{"formula": "Li2Sc2Te3Se", "sg": "R3m", "xc": "DFT-PBEsol", "formation energy from the elements [eV per atom]": -0.99}